monoclinic ordered Ta0.5Nb0.5N in C2, #5, uniaxially strained by -1.2% along [100]
functional: GGA-PBE
volume: 10.8 Å³/atom